DFT results

crystal; space group; system; theory; remark; result
gaseous Ti(OiPr)3⁻; -; singlet, anion of: triisopropoxotitanium; ωB97M-V//ωB97X-D3(BJ); -; singlet–triplet electronic energy gap (ET − ES) 0.27 eV
a-HfO₂ with an OH site density of 6.7 sites/nm²; -; WF6 adsorbed, supercell area 1.19 nm², p_gas = 10 Pa; transition-state theory on optB88-vdW//r2SCAN+rVV10; "not checked against measurements; includes a rearrangement of the surface; one patch of a glass that a learned potential made"; log10(θ) at adsorption-desorption equilibrium for the intact molecule, 250 °C, reactions ignored 0.0
bare Mo(110) facet; -; reaction MoO2Cl2 → MoO2Cl* + Cl* (dissociative adsorption), slab model with a 1.12 nm² lateral cell; rev-vdW-DF2//r2SCAN+rVV10; "not checked against measurements; other bonds change too"; ΔE_rxn from the separated reactants to the product -4.42 eV
SiFI on Ni/Si-terminated NiSi(111); -; -; optB88-vdW//rev-vdW-DF2; "the same calculation in rev-vdW-DF2 missed its lab check; the surface itself rearranges; an adsorbate has partly split"; ΔE_form (ref. HF(g), SiH₄(g), HI(g), H₂(g)) -2.98 eV
hydroxylated m-ZrO₂(-111) at a bridging OH coverage of 4.5 nm⁻²; -; "S atom (in CH3S; bonded to C, and to Zr of the surface; accepting an H bond from O) of reacted MeSH (split into CH3S (on Zr) and H (on O)), 0.75 nm⁻² coverage"; r2SCAN on r2SCAN+rVV10 geometries; other products may be lower; "ground-state partial charge on S from Bader analysis -0.56 e; q_Bader(S) with the core hole (hole charge included) -0.29 e; Bader electrons gained by the adsorbate upon core-hole creation (overestimates the charge transfer) 0.31"
SiCl₄ adsorbed on an α-cristobalite SiO₂(101) slab carrying 4.9 OCH₃ per nm²; -; coverage 0.61 × 10¹⁴ cm⁻², molecular state; CCSD(T)-corrected RPA+rSE//r2SCAN+rVV10; "not checked against measurements; distant slab atoms move, so it may depend on the cell's size; at best metastable, as a reacted form is lower in r2SCAN+rVV10"; adsorption energy, defined as E(adsorbate/surface) − E(surface) − E(free adsorbate) -0.36 eV
reaction Ta(Cp)* → Ta(cyclo[CCHCHCHCH])* + H* on Si-terminated TaSi2(10-12); -; -; optB88-vdW//rev-vdW-DF2; this method puts whole depositions too far uphill; reaction energy with each species adsorbed separately 0.26 eV
H interstitial in amorphous In₂O₃; -; 180-atom supercell, sample 1, EF at the CBM, referenced to ½H₂; HSE06 (relaxed in HSE06); "a learned potential made the glass; the activation energy is too high, to judge by measurements"; formation plus migration energy for long-range diffusion, from the lowest-energy site, charge state +1 -0.35 eV
Ru (0001), bare; -; "reaction [C4H7O]* + HfI4 → I* + [C4H7O]HfI3* at a full inhibitor layer of butanal (bound by butanal → C4H7O* + ½ H2; 3.8 per nm²), supercell area 1.57 nm², p_gas = 10 Pa"; transition-state theory on optB88-vdW//r2SCAN+rVV10; "not checked against measurements; from a constrained structure, not a true saddle; the top may be a constrained point on the way into the layer; with estimated vibrations"; "kB T² d ln k/dT for the reaction from the adsorbed state at 250 °C 0.38 eV; log10[k(250 °C)/s⁻¹] for the adsorbed precursor state reacting 9.4; log10 of the back-reaction rate constant in s⁻¹ at 250 °C 0.5; log10 of the site-normalized forward reaction rate in s⁻¹ at 250 °C, treating the reaction as irreversible 1.7"
gaseous WCl3; -; name: tungsten trichloride; B2GP-PLYP-D3(BJ)//ωB97X-D3(BJ); the doublet is spin-contaminated, so the true gap may differ much; electronic energy of the S = 1/2 state relative to the S = 3/2 state 0.52 eV
Al₂Ti; Cmmm; single Ti self-diffusion hop by the vacancy mechanism, 3.92 Å hop, jump vector (1, 0, 0) in fractional coordinates, a < b; RPBE + a wind-force scattering model; "the same calculation in r2SCAN missed its lab check; its sign is often wrong in transition metals"; wind effective valence times resistivity, K, with the current parallel to the atomic jump (negative sign for a wind force along the electron flow) -235 micro-ohm cm
gaseous Hf(NMe2)4⁻; -; doublet, anion of: tetrakis(dimethylamido)hafnium (TDMAH); ωB97X-D3(BJ); the ion is at best metastable; "Hirshfeld charge of the hafnium atom 0.49 e; lowest Hirshfeld group charge among the N(CH3)2 ligands -0.42 e; highest Hirshfeld charge on an NMe2 ligand -0.33 e; net Hirshfeld spin population at the Hf site 0.70; lowest integrated Hirshfeld spin density on a dimethylamido (NMe2) ligand 0.04; highest Hirshfeld spin population ρ_spin on a single NMe₂ ligand 0.13"
the gas-phase dissociative ionization e⁻ + Mo(cod)(CO) → Mo(CO)⁺ + cod + 2 e⁻; -; cod: 1,5-cyclooctadiene; PBE0-D3(BJ)//ωB97X-D3(BJ); not checked against measurements; thermochemical threshold at 0 K 9.26 eV
gaseous MoF3Cl3⁺; -; doublet, cation of: trichlorotrifluoromolybdenum; ωB97X-D3(BJ); -; "zero-point vibrational energy (ZPVE) 0.318 eV; lowest harmonic vibrational frequency 55 cm-1; highest harmonic vibrational frequency 785 cm-1"
amorphous oxide with a metal composition of In:Ga:Zn = 1:4:1; -; "In atom (bonded to 5 O; to 6 O without the defect; 2.55 Å from the defect) at an O vacancy (charge 0; the missing O was bonded to 1 In and 2 Ga; nearest metals Ga at 1.3 Å, Ga at 1.7 Å, In at 2.5 Å, Ga at 3.1 Å and Ga at 3.4 Å)"; r2SCAN; "not checked against measurements; a learned potential made the glass; with the core hole its sign may differ"; "initial-state chemical shift of the In 1s binding energy from its mean in the defect-free film 0.09 eV; initial-state In 1s core-level binding energy shift relative to the same atom in the defect-free structure 0.36 eV"
monoclinic arsenic telluride; -; O_Te, Wyckoff letter i, multiplicity 4, bonded to 3 As, mean bond length 2.82 Å; r2SCAN+rVV10; -; "shortest O–As separation, defect charge 0 1.71 Å; Δr(O) from the lattice site, q = 0 0.83 Å; shortest O–As separation, defect charge -2 1.70 Å; Δr(O) from the lattice site, q = -2 0.63 Å"
lanthanum- and titanium-doped Pca2_1 Hf₀.₅Zr₀.₅O₂ with the two dopants on 6.25% and 3.12% of the cation sites respectively and 1.56% of the O sites vacant for charge compensation; -; at zero stress, one Zr₁₅Hf₁₄La₂TiO₆₃ SQS realization, spatially uniform switching, roles of polar and spacer layers exchanged; r2SCAN+rVV10; "this method missed its lab check; real films switch at far lower fields"; "intrinsic coercive field for forward switching, from the steepest slope of the energy path 9.8 MV/cm; intrinsic coercive field for backward switching, from the steepest slope of the energy path 9.3 MV/cm"
β-Si3N4(0001) with 6.0 OH and 6.0 NH per nm²; -; reaction O-H* + Hf(NMe2)4 → O-Hf(NMe2)3* + HNMe2 (first ligand exchange), 1.50 nm² cell; rev-vdW-DF2//r2SCAN+rVV10; "r2SCAN+rVV10 missed its lab check on barriers; no saddle was found; the barrier from the intact adsorbed state is unknown"; energetic span δE, max(Ej − Ei) with state j after state i, desorption included 0.31 eV
SiHI₃* → SiHI₂* + I* on the Si-terminated CoSi₂(111) surface; -; -; harmonic transition-state theory on r2SCAN+rVV10//rev-vdW-DF2; the same calculation in rev-vdW-DF2 missed its lab check on barriers; "log10 k_fwd (s⁻¹) at 200 °C 9.3; log10 k_fwd (s⁻¹) at 300 °C 9.9; log10 k_fwd (s⁻¹) at 400 °C 10.4; log10 of the reverse reaction rate per site in s⁻¹ at unit coverages and 300 °C -4.5; log10 of the reaction probability per gas-surface collision at 300 °C -2.1"
amorphous form of InGaZnO₄; -; "Zn atom (bonded to 4 O; 2.91 Å from the defect) at interstitial H (charge -1; as H on metal; nearest metals Ga at 1.7 Å, Zn at 1.8 Å, Ga at 2.9 Å, Zn at 2.9 Å and Ga at 3.2 Å)"; LAK on r2SCAN geometries; "such values missed their lab check; a learned potential made the glass; usually not the lowest form at this charge"; C_Q (e²qQ/h) of ⁶⁷Zn -23.4 MHz
SiSiSi* → Si₂* + Si* on Ir(211); -; -; optB88-vdW//rev-vdW-DF2; "not checked against measurements; an adsorbate's atoms are at most weakly bonded to each other"; reaction energy with each species adsorbed separately 0.43 eV
reaction Pt(CH3)2(CO)2(g) + 1/3 Si3H8(g) → PtSi(s) + 2 CO(g) + 4/3 H2(g) + 2 CH3(g); -; -; ωB97M(2) with measured sublimation enthalpies and rev-vdW-DF2's formation energy of the solid; the same calculation in ωB97M-V missed its lab check; enthalpy of reaction at 298 K 1.74 eV
IrLa₄Mg; F-43m; structure optimized with r2SCAN; LAK; -; "Sharvin conductance per unit area through the (001) plane 0.174 ×10¹⁵ S/m²; Sharvin conductance per unit area through the (110) plane 0.167 ×10¹⁵ S/m²; Sharvin conductance per unit area through the (111) plane 0.169 ×10¹⁵ S/m²"
interstitial B at the NiAl(110)/O-terminated α-quartz SiO₂(0001) interface; -; one solute per 1.74 nm² of interface, lattice-matched at 15:8 surface cells with a 30° twist, mismatch strain of 2.9% and 0.8% taken up by SiO₂; r2SCAN; "not checked against measurements; an idealized interface, with no sites tried inside the SiO2; the partner has distorted; the fracture surfaces are metastable; the conductor would break within itself first; the bare oxygen-rich face may have a lower form"; free-surface segregation energy from an interstitial site in bulk NiAl (negative if bound), solute on the NiAl fracture surface -3.05 eV